First-principles data

r2SCAN+rVV10 gives YbCd(OH)2Br2 [P3m1] a total magnetic moment per atom of 0.0 μ_B/atom. r2SCAN gives MgCoNiAl [No. 216] a total magnetic moment per atom of 0.0 μ_B/atom. r2SCAN gives Y₂Mn₃Al [No. 166] a total magnetic moment per atom of 0.0 μ_B/atom. r2SCAN+U predicts that BaCaFe4O8 [P-31m] has a total magnetic moment per atom of 0.0 μ_B/atom. r2SCAN+rVV10 predicts that Ba₈Se₃S₄ [No. 12] has a total magnetic moment per atom of 0.1 μ_B/atom. r2SCAN gives VMo2Cr [F-43m] a total magnetic moment per atom of 0.1 μ_B/atom. r2SCAN predicts that EuIr₂Si₂ [No. 139] has a total magnetic moment per atom of 0.0 μ_B/atom. r2SCAN predicts that Mn2RuIr [P4/mmm] has a total magnetic moment per atom of 0.0 μ_B/atom.